Simulation summary

trimagnesium diantimonide (Mg3Sb2) (I4_1/acd, No. 142), (101) surface; DFT-r2SCAN (remark: perhaps lowered by a distortion); surface energy: 0.58 J/m2
ferrous orthosilicate (Fe2SiO4) (Fddd, No. 70), (001) surface; DFT-r2SCAN; surface energy: 0.39 J/m2
niobyl phosphate (NbO(PO4)) (P-4m2, No. 115), (211) surface; DFT-r2SCAN; surface energy: 1.36 J/m2
Sr2Mg3ZnP4 (Pm), (010) surface; DFT-r2SCAN; surface energy: 0.82 J/m2
Co1 Fe1 Pd3 Sn4 Ti4 (P4_2mc, No. 105), (001) surface; DFT-r2SCAN; surface energy: 1.44 J/m2
As2TeSeS (Cc), (201) surface; r2SCAN+rVV10; surface energy: 0.24 J/m2
Ba5 Fe4 K1 Mg1 O19 Rb1 W2 (P3m1, No. 156), (01-12) surface; DFT-r2SCAN (remark: may be polar); surface energy: 0.94 J/m2
Co2NiB2 (Cmmm), (111) surface; DFT-r2SCAN; surface energy: 2.11 J/m2
Ir6 Sc1 Sn1 (Fm-3m, No. 225), (111) surface; DFT-r2SCAN; surface energy: 1.94 J/m2
silicon monobromide (SiBr) (P-3m1, No. 164), (0001) surface; DFT-r2SCAN; surface energy: 0.03 J/m2
As1 Au3 Se4 (I-42m, No. 121), (103) surface; r2SCAN+D4 (remark: perhaps lowered by a distortion); surface energy: 0.13 J/m2
CaAg2F8 (P4/mcc), (211) surface; DFT-r2SCAN (remark: may be polar); surface energy: 0.44 J/m2
Co5 Mo6 Si7 (C2/m, No. 12), (100) surface, no spin; DFT-r2SCAN; surface energy: 2.65 J/m2
Al2 Mn1 O2 Ru3 Zr6 (R-3m, No. 166), (11-20) surface; DFT-PBEsol; surface energy: 2.10 J/m2
B3 Fe7 (P6_3mc, No. 186), (11-21) surface; DFT-PBEsol; surface energy: 3.21 J/m2
Mn6 Nb1 V1 (P4/mmm, No. 123), (001) surface; DFT-r2SCAN; surface energy: 1.87 J/m2
Ca1 S4 Zn1 Zr1 (P4_122, No. 91), (001) surface; DFT-r2SCAN; surface energy: 0.56 J/m2
As1 Bi1 Cd1 (I2_12_12_1, No. 24), (110) surface; r2SCAN+rVV10; surface energy: 0.50 J/m2
W3MnCo4B4 (Pm), (001) surface; DFT-r2SCAN; surface energy: 3.08 J/m2
B1 Ta3 (R-3c, No. 167), (10-14) surface; DFT-r2SCAN; surface energy: 2.73 J/m2
B8 H6 O15 (Pc, No. 7), (110) surface; r2SCAN+rVV10; surface energy: 0.54 J/m2
Hf2TaC2N (P-3m1), (01-12) surface; DFT-r2SCAN; surface energy: 1.81 J/m2
NaAlO2 (P41212), (101) surface; r2SCAN+rVV10; surface energy: 1.49 J/m2
As1 Ge14 In1 (F-43m, No. 216), (211) surface; DFT-r2SCAN; surface energy: 0.88 J/m2
F6 O11 P4 Zr2 (P2_1/m, No. 11), (100) surface; r2SCAN+rVV10 (remark: perhaps lowered by a distortion); surface energy: 0.13 J/m2
LiFe3Pt2O9 (P63/mcm), (10-13) surface; r2SCAN+U (remark: may be polar); surface energy: 1.54 J/m2
Ca2TiTcO6 (P21/c), (100) surface; DFT-r2SCAN; surface energy: 1.41 J/m2
B6 Li1 Na5 O12 (C2, No. 5), (11-2) surface; DFT-r2SCAN; surface energy: 0.32 J/m2
η-trimanganese dinitride, (001) surface; DFT-r2SCAN; surface energy: 1.21 J/m2
Mn2 Ni1 (Pnma, No. 62), (100) surface; DFT-r2SCAN; surface energy: 2.10 J/m2
Co3 Cs2 Fe1 Te4 (P1, No. 1), (010) surface, another cut; DFT-r2SCAN (remark: may be polar); surface energy: 0.27 J/m2
MnCu7Al2Si2 (P2/c), (210) surface; DFT-r2SCAN; surface energy: 1.24 J/m2